{"formula": "InGaZnO₄ quenched into the amorphous state at 3 K ps⁻¹", "case": "Ga atom (bonded to 5 O; 2.53 Å from the defect) at interstitial H (charge +1; as a hydroxyl; nearest metals Ga at 2.5 Å, Ga at 2.5 Å, In at 2.7 Å, In at 2.7 Å and In at 3.0 Å)", "xc": "HSE06 on r2SCAN geometries", "remark": "such values missed their lab check; a learned potential made the glass", "quadrupole coupling C_Q of ⁷¹Ga [MHz]": -11.0}